crystal  case  method  remark  result
zinc-blende aluminum arsenide  Hf diffusing interstitially, 1+ charge state, unpaired electrons: 3  HSE06  If the spin changes on the way, to 1 unpaired electrons, the barrier in r2SCAN could be as low as 1.39 eV  migration energy (Em) for three-dimensional transport 2.08 eV
zinc-blende indium(III) phosphide  Mg diffusing interstitially, 2+ charge state  r²SCAN  -  migration energy barrier for 3D percolation 1.01 eV
monoclinic hafnium dioxide  migration of the F_O–V_O pair, 1+ charge state  RPA+ on r²SCAN's orbitals  this method missed its lab check  ΔEm for migration in the (1 0 0) plane 3.04 eV
wurtzite gallium(III) nitride  Pd diffusing interstitially, 2+ charge state, unpaired electrons: 2  HSE06  If the spin changes on the way, to 0 unpaired electrons, the barrier in r2SCAN could be as low as 0.41 eV; If the spin changes on the way, to 0 unpaired electrons, the barrier in HSE06 could be as low as 0.44 eV  ΔEm for migration in the (0 0 1) plane 0.63 eV